First-principles data

* F in place of one Mo atom 2.5 Å below the Mo(111) surface, F relaxes off the site: rev-vdW-DF2 (remark: a host atom moved far off its site; metastable, as a structure with a displaced host atom lies over 1 eV lower) signed vertical distance of F above the clean slab's top atoms -3.22 angstrom, distance of F from the ideal lattice position 1.07 angstrom, minimum F–Mo interatomic distance 2.10 angstrom, q_Bader(F) -0.81 e, maximum host-atom displacement Δr_max 1.24 angstrom
* adsorbed F atom on Mo3Si(110) with Si termination, 1.5 × 10¹⁴ F atoms/cm², lowest-energy position: rev-vdW-DF2 signed vertical distance of F above the clean slab's top atoms 1.75 angstrom, minimum F–Si interatomic distance 1.65 angstrom, q_Bader(F) -0.85 e
* interstitially dissolved F in the subsurface region of NiSi(111) terminated by Ni and Si, axes b < a < c, the most weakly bound atom of an adsorbed layer of 5.2 F atoms/nm² (4 per cell), with the others left on the surface, most stable site 2.15 to 4.3 Å deep: rev-vdW-DF2 signed vertical distance of F above the clean slab's top atoms -3.61 angstrom, minimum F–Si interatomic distance 1.72 angstrom, minimum F–Ni interatomic distance 2.08 angstrom, distance between F and its nearest F neighbour in the adsorbed layer 5.72 angstrom, q_Bader(F) -0.88 e